Calculated properties

At the DFT (PBEsol) level, EuKO6Ti2 (No. 8) shows a computed valence-to-conduction band gap ignoring the 4f bands, within the Hubbard-I approximation of 2.2 eV.